DFT results

compound	system	theory	remark	result
subsurface interstitial B under the ferromagnetic Co(0001) surface	2.1 × 10¹⁴ B atoms/cm², most stable position in the 2.15–4.3 Å depth range	rev-vdW-DF2	-	B z-coordinate relative to the top atoms of the clean slab (positive towards vacuum) -2.90 Å; B–Co nearest-neighbour distance 1.88 Å; AIM atomic charge q_B -0.15 e; change in the slab's magnetic moment -1.6 μB
S substituting for Mo at the coincidence interface of tetragonal MoSi2(110) with Si-terminated 3C-SiC(111)	1 solute per 0.71 nm², 4:9 surface unit cell match, twist angle 0.1°, SiC strain -2% and -2.3%	DFT-PBEsol	not checked against measurements; an idealized interface, with no sites tried inside the SiC; the solute relaxes over 1 Å off that site	segregation energy at the most stable site, relative to a substitutional site in bulk MoSi2 (negative = favorable segregation) -3.55 eV